DFT results

According to MACE-MPA-0 (machine-learned potential), AlGaPBi (space group Cc) has a lowest q = 0 optical phonon frequency ν_opt (minus sign if imaginary) of 60.39 1/cm.
According to r2SCAN, Y2Se2Te (space group P-3m1) (on the lattice of Y2S2Te) has a lowest q = 0 optical phonon frequency ν_opt (minus sign if imaginary) of 87.89 1/cm.
At the PBEsol level, Al5P3BiSb (space group R3m) (+5.4% shear strain between [1-100] and [0001]) shows a lowest q = 0 optical phonon frequency ν_opt (minus sign if imaginary) of 28.14 1/cm.
At the rVV10 level, TaWSe3Te (space group P3m1) shows a lowest q = 0 optical phonon frequency ν_opt (minus sign if imaginary) of 18.39 1/cm.
According to PET-OMAD-S (machine-learned potential), Tl2MgSiS4 (space group I-42m) has a lowest q = 0 optical phonon frequency ν_opt (minus sign if imaginary) of 14.44 1/cm.
At the PBEsol level, Ga2Al2AsBi3 (space group P3m1) (remark: metallic, and in good metals electrons carry most of the heat; the lattice part leaves out scattering by electrons, so may be too high) shows a lowest q = 0 optical phonon frequency ν_opt (minus sign if imaginary) of 26.21 1/cm, an orientation-averaged phonon thermal conductivity at room temperature of 5.722 W/(m K), a κL (⊥ c, 300 K) of 6.162 W/(m K) and a lattice thermal conductivity (κxx + κyy + κzz)/3 at room temperature with one isotope per element of 5.736 W/(m K).
According to SevenNet-l3i5 (machine-learned potential), LiPbNO (space group R3m) has a lowest q = 0 optical phonon frequency ν_opt (minus sign if imaginary) of 96.12 1/cm.
At the PET-MAD-S 1.6 (machine-learned potential) level, L12 PdCu3 (space group Pm-3m) (at 3 GPa) shows a lowest q = 0 optical phonon frequency ν_opt (minus sign if imaginary) of 140.4 1/cm.
At the r²SCAN+D3(BJ) level, Zr2SiPTe2 (space group P-4m2) shows a lowest q = 0 optical phonon frequency ν_opt (minus sign if imaginary) of 66.34 1/cm.
According to r²SCAN+D3(BJ), ZrMoS4 (space group Pm) (-1.5% biaxial strain in the (001) plane) has a lowest q = 0 optical phonon frequency ν_opt (minus sign if imaginary) of 111.9 1/cm.
According to r2SCAN, Ba2LaSbO6 (space group C2/m) has a lowest q = 0 optical phonon frequency ν_opt (minus sign if imaginary) of 40.09 1/cm, an ε∞ (isotropic average) of 4.013 and a long-wavelength index of refraction (isotropic average) of 2.003.
At the PET-MAD-S 1.6 (machine-learned potential) level, epsilon-titanium(II) oxide (-0.8% biaxial strain in the (10-10) plane) shows a lowest q = 0 optical phonon frequency ν_opt (minus sign if imaginary) of 278.0 1/cm.
At the HSE06 level, Ni3Zn3Si (space group R-3m) shows a lowest q = 0 optical phonon frequency ν_opt (minus sign if imaginary) of 60.49 1/cm.
At the PBEsol level, K5H4F (space group R-3m) (+3.6% shear strain between [0001] and [11-20]) shows a lowest q = 0 optical phonon frequency ν_opt (minus sign if imaginary) of 48.29 1/cm.
According to PBEsol, LaCuAl6 (space group P4/mmm) has a lowest q = 0 optical phonon frequency ν_opt (minus sign if imaginary) of 77.19 1/cm, a phonon-induced electrical resistivity parallel to the basal plane at room temperature of 19.94 micro-ohm cm, a phonon resistivity ρph parallel to c at room temperature of 34.27 micro-ohm cm, an electron-phonon interaction constant lambda of 0.283 and an electron MFP at room temperature of 10.79 nm.
At the LDA level, ordered Si0.5Sn0.5 (space group P3m1) shows a lowest q = 0 optical phonon frequency ν_opt (minus sign if imaginary) of 39.67 1/cm.
At the r2SCAN level, Zr2MoAu (space group Fm-3m) (on the lattice of Ti2MoAu) shows a lowest q = 0 optical phonon frequency ν_opt (minus sign if imaginary) of 178.5 1/cm.
According to r2SCAN, CsNa2InCl6 (space group R3) has a lowest q = 0 optical phonon frequency ν_opt (minus sign if imaginary) of 27.99 1/cm.
At the r2SCAN level, Ni2Ge (dinickel germanide) (space group P6_3/mmc) (-1% biaxial strain in the (11-20) plane) shows a lowest q = 0 optical phonon frequency ν_opt (minus sign if imaginary) of 92.24 1/cm.
At the PET-OMAD-S (machine-learned potential) level, BaAg2Ge2 (space group I4/mmm) shows a lowest q = 0 optical phonon frequency ν_opt (minus sign if imaginary) of 44.17 1/cm.
At the r2SCAN level, ZnHg3SeTe3 (space group R3m) shows a lowest q = 0 optical phonon frequency ν_opt (minus sign if imaginary) of 16.48 1/cm.
At the PBEsol level, AlB2N3 (space group I-4m2) (+0.5% biaxial strain in the (001) plane) shows a lowest q = 0 optical phonon frequency ν_opt (minus sign if imaginary) of 331.5 1/cm, an orientation-averaged phonon thermal conductivity at room temperature of 180.2 W/(m K), a κL (⊥ c, 300 K) of 208.0 W/(m K) and a lattice thermal conductivity (κxx + κyy + κzz)/3 at room temperature with one isotope per element of 192.7 W/(m K).
According to PBEsol, Sc4HfTaCo6 (space group I4/mmm) has a lowest q = 0 optical phonon frequency ν_opt (minus sign if imaginary) of 81.70 1/cm.
At the PET-OMAD-S (machine-learned potential) level, ordered Rb2S0.5Se0.5 (space group R-3m) shows a lowest q = 0 optical phonon frequency ν_opt (minus sign if imaginary) of 43.86 1/cm, an orientation-averaged phonon thermal conductivity at room temperature of 1.511 W/(m K), a κL (⊥ c, 300 K) of 1.468 W/(m K), a κL,c(300 K) of 1.597 W/(m K) and a lattice thermal conductivity (κxx + κyy + κzz)/3 at room temperature with one isotope per element of 1.516 W/(m K).
According to PBEsol, MoNi2 (space group Fd-3m) has a lowest q = 0 optical phonon frequency ν_opt (minus sign if imaginary) of 110.1 1/cm, an electron-phonon interaction constant lambda of 0.314 and an electron MFP at room temperature of 2.727 nm.
At the PBEsol level, AlNbO4 (space group F-43m) shows a lowest q = 0 optical phonon frequency ν_opt (minus sign if imaginary) of 49.67 1/cm, an ε∞ (isotropic average) of 2.314, a long-wavelength index of refraction (isotropic average) of 1.521 and an optical birefringence (extraordinary minus ordinary) of 0.000.
At the HSE06 level, Ca2AsSb2 (space group Immm) shows a lowest q = 0 optical phonon frequency ν_opt (minus sign if imaginary) of 72.40 1/cm.
At the r2SCAN level, Fr2K6Te3Se (space group Fmm2) (on the lattice of Fr2Rb6Te3Se) shows a lowest q = 0 optical phonon frequency ν_opt (minus sign if imaginary) of 14.75 1/cm, an ε∞ (isotropic average) of 3.269 and a long-wavelength index of refraction (isotropic average) of 1.808.
According to PET-OMAD-S (machine-learned potential), Zr2Si2TeSe (space group P4mm) (-2% biaxial strain in the (110) plane) has a lowest q = 0 optical phonon frequency ν_opt (minus sign if imaginary) of 95.71 1/cm.
At the MACE-MPA-0 (machine-learned potential) level, ordered Mg0.5Zn0.5Lu (space group P4/mmm) (on the lattice of MgLa2Zn) shows a lowest q = 0 optical phonon frequency ν_opt (minus sign if imaginary) of 50.94 1/cm.
According to HSE06, TiIrCoAl (space group F-43m) (at 8 GPa) has a lowest q = 0 optical phonon frequency ν_opt (minus sign if imaginary) of 203.8 1/cm.
According to rVV10, ZnAsS3 (space group C2/m) (+1% biaxial strain in the (001) plane) has a lowest q = 0 optical phonon frequency ν_opt (minus sign if imaginary) of 30.10 1/cm.